First-principles data

formula & space group & theory & permittivity at 633 nm (ε1) & permittivity at 633 nm (ε2) \\
\hline
La₁₀Bi₃Te₃ & P6̄2m & r2SCAN+rVV10 & -0.43 & 8.3 \\
Y6NiAl2 & P-62m & r2SCAN & 2.3 & 13 \\
ScPt₃ & P6₃/mmc & r2SCAN & 15 & 22 \\
ordered Hf₀.₅Zr₀.₅Rh₃ & P4/mmm & r2SCAN & -12 & 20 \\
Pt₂AuGe₄ & R3̄m & r2SCAN & -9.5 & 20 \\
SnSiP & Cmcm & r2SCAN+rVV10 & 8.4 & 17 \\
CaYRh₂ & P4/mmm & r2SCAN & -5.7 & 9.6 \\
Sc₃PtAuIn₃ & P6̄ & r2SCAN & -4.2 & 19 \\
IrPtCuGa & F4̄3m & r2SCAN & -2.0 & 19 \\
La₄Au₅Ge₂ & P2/m & r2SCAN & -3.1 & 17 \\
Pd₅AlSb & P4/mmm & r2SCAN & -15 & 29 \\
Cu2ZnGaS4 & I-42m & r2SCAN & 3.8 & 1.1 \\
RbTaTe₃ & P6₃/mmc & r2SCAN+rVV10 & -1.1 & 7.6 \\
MnNi₄Ir & Cmmm & r2SCAN & -8.5 & 30 \\
SrIrPdGa₂ & P4/nmm & r2SCAN & -9.6 & 19 \\
TaNiSi & Pnma & r2SCAN & 7.7 & 21 \\
LaMg₂Ga₆ & Immm & r2SCAN & 1.9 & 37 \\
ordered Zr₀.₁₈₇₅Ti₀.₈₁₂₅ & Amm2 & r2SCAN & -1.8 & 31 \\
Ta3C & Pmmn & r2SCAN & 5.4 & 24 \\
La₂ZnSi & Imm2 & r2SCAN & -2.5 & 26 \\
CaAsO₃ & Cmcm & r2SCAN & -0.37 & 0.20 \\
Zr₆GaSb₂ & P6̄2m & r2SCAN & -4.4 & 23 \\
Hf₂Pt₉Zn & P4/mmm & r2SCAN & 20 & 39 \\
La₂Pd₆Ge₃ & P6̄2m & r2SCAN & 0.67 & 20 \\